Computed values

Calculations on a free-standing (011) film of 8 cation layers cut from polar orthorhombic (Pca21) HfO2 (polar axis c, at -3% biaxial strain, bare) with r2SCAN+rVV10 (remark: not checked against measurements; it may have no barrier to the lower form; only metastable) yield an avg. O bond length (O CN = 2, negative polar face) of 1.99 Å, a mean Bader charge on O atoms coordinated to 2 cations on the negatively poled surface of -1.24 e, an avg. O bond length (O CN = 3, negative polar face) of 2.08 Å and a mean Bader charge on O atoms coordinated to 3 cations on the negatively poled surface of -1.30 e. Calculations on a freestanding (-111)-oriented monoclinic ZrO2 (P21/c) thin film with a thickness of 5 cation layers (-3% in-plane biaxial strain, unpassivated) with r2SCAN+rVV10 (remark: not checked against measurements) yield a mean d(M–O_2c) at the surface of 1.97 Å, an average Bader charge on surface O atoms bonded to 2 cations of -1.21 e, a mean d(M–O_3c) at the surface of 2.12 Å, an average Bader charge on surface O atoms bonded to 3 cations of -1.33 e, a mean d(M–O_4c) at the surface of 2.17 Å and an average Bader charge on surface O atoms bonded to 4 cations of -1.36 e. With r2SCAN+rVV10, we obtain for a free-standing Hf0.5Zr0.5O2 slab (parent phase: polar orthorhombic Pca21, orientation: (011), cation layers: 8) (polar axis along c, alternating Hf and Zr planes, 2 H2O adsorbed per 37 Å² surface cell on each side) (remark: not checked against measurements; it may have no barrier to the lower form; only metastable) an avg. O bond length (O CN = 2, negative polar face) of 2.04 Å, a mean Bader charge on O atoms coordinated to 2 cations on the negatively poled surface of -1.29 e, an avg. O bond length (O CN = 3, negative polar face) of 2.09 Å, a mean Bader charge on O atoms coordinated to 3 cations on the negatively poled surface of -1.30 e, a ⟨d(M–OH)⟩ for OH bound to 1 cation on the P− face of 2.06 Å and a mean Bader charge of OH ligands bound to 1 cation on the face at the negative end of the polarization of -0.68 e. Calculations on an unsupported 4-cation-layer slab model of the rutile (P42/mnm) TiO2 (101) surface (no adsorbates) with r2SCAN+rVV10 (remark: not checked against measurements) yield a mean d(M–O_2c) at the surface of 1.83 Å, an average Bader charge on surface O atoms bonded to 2 cations of -1.10 e, a mean d(M–O_3c) at the surface of 2.01 Å and an average Bader charge on surface O atoms bonded to 3 cations of -1.21 e.